Calculated properties

Within rev-vdW-DF2//r2SCAN+rVV10, the removal of one surface atom as Zr(g) on initially bare ZrN(100), after replacing 9.5 N per nm² by 2 O each (0.84 nm² cell) (remark: not checked against measurements; a rebuilt layer, which a real surface needn't reach; an upper bound; the slab may be too thin) is found to have a removal energy (at the easiest site found, with any ligands taken from the surface) of 8.65 eV. Within rev-vdW-DF2//r2SCAN+rVV10, the removal of one surface atom as GaCl(g) on initially bare GaAs(110), after adsorbing 0.7 HCl per nm² (1.35 nm² cell) (remark: not checked against measurements; an upper bound) is found to have a removal energy (at the easiest site found, with any ligands taken from the surface) of 2.07 eV. The removal of one surface atom as HfF4(g) on reorganized amorphous HfO₂ surface with fluorine after HF adsorption to a coverage of 6.7 nm⁻² (1.20 nm² cell) was studied in RPBE//r2SCAN+rVV10 (remark: not checked against measurements; a rebuilt layer, which a real surface needn't reach; an upper bound; one patch of a glass that a learned potential made), where its removal energy (at the easiest site found, with any ligands taken from the surface) equals 0.94 eV. Within RPBE//r2SCAN+rVV10, the removal of one surface atom as Au(g) on Au(100) surface carrying 0.7 adsorbed fluorine atoms per nm², with no termination before adsorption (1.34 nm² cell) (remark: not checked against measurements; an upper bound) is found to have a removal energy (at the easiest site found, with any ligands taken from the surface) of 2.69 eV. Within r2SCAN+rVV10, the removal of one surface atom as TaCl5(g) on initially bare cubic TaN(100), after replacing 5.2 N per nm² by 3 Cl each (0.77 nm² cell) (remark: not checked against measurements; a rebuilt layer, which a real surface needn't reach; an upper bound; r2SCAN+rVV10's magnetism here may be an artefact; the slab may be too thin; the starting surface has a lower form) is found to have a removal energy (at the easiest site found, with any ligands taken from the surface) of 8.98 eV. Within rev-vdW-DF2//r2SCAN+rVV10, the removal of one surface atom as AlF3(g) on initially clean α-Al₂O₃(11̄02) slab in which 4.1 oxygen atoms per nm² have each been exchanged for 2 F (1.22 nm² cell) (remark: not checked against measurements; a rebuilt layer, which a real surface needn't reach; an upper bound) is found to have a removal energy (at the easiest site found, with any ligands taken from the surface) of 4.05 eV. The removal of one surface atom as ZrBr4(g) on hydroxylated monoclinic ZrO₂(001) with a bridging OH coverage of 7.5 per nm², in which 5.6 OH per nm² have been replaced by Br (1.07 nm² cell) was studied in r2SCAN+rVV10 (remark: not checked against measurements; an upper bound), where its removal energy (at the easiest site found, with any ligands taken from the surface) equals 3.86 eV. Within RPBE//r2SCAN+rVV10, the removal of one surface atom as NH3(g) on GaN(0001) with 75% of the surface Ga atoms terminated by NH₂ and 25% by NH₃, after adsorption of 7.6 HCl/nm² (1.05 nm² cell) (remark: not checked against measurements; a rebuilt layer, which a real surface needn't reach; an upper bound; the polar slab has an unscreened field) is found to have a removal energy (at the easiest site found, with any ligands taken from the surface) of 0.48 eV. The removal of one surface atom as H2O(g) on initially bare monoclinic WO₃ (001) surface at a HF coverage of 1.8 nm⁻² (1.08 nm² cell) was studied in RPBE//r2SCAN+rVV10 (remark: not checked against measurements; an upper bound), where its removal energy (at the easiest site found, with any ligands taken from the surface) equals 0.51 eV. Within r2SCAN+rVV10, the removal of one surface atom as NbO2(g) on Nb(110) surface carrying 26.1 adsorbed oxygen atoms per nm², with no termination before adsorption (0.92 nm² cell) (remark: not checked against measurements; a rebuilt layer, which a real surface needn't reach; an upper bound) is found to have a removal energy (at the easiest site found, with any ligands taken from the surface) of 10.43 eV. The removal of one surface atom as NH3(g) on β-Si₃N₄(0001) surface bearing 6.0 NH₂ and 6.0 NH per nm², with 0.7 HF per nm² adsorbed (1.50 nm² cell) was studied in HSE06//r2SCAN+rVV10 (remark: not checked against measurements; an upper bound), where its removal energy (at the easiest site found, with any ligands taken from the surface) equals 0.10 eV. The removal of one surface atom as Pd(g) on Pd(111) surface carrying 7.6 adsorbed fluorine atoms per nm², with no termination before adsorption (0.79 nm² cell) was studied in rev-vdW-DF2//r2SCAN+rVV10 (remark: not checked against measurements; a rebuilt layer, which a real surface needn't reach; an upper bound; its electronic state is in doubt; r2SCAN+rVV10's magnetism here may be an artefact), where its removal energy (at the easiest site found, with any ligands taken from the surface) equals 4.36 eV.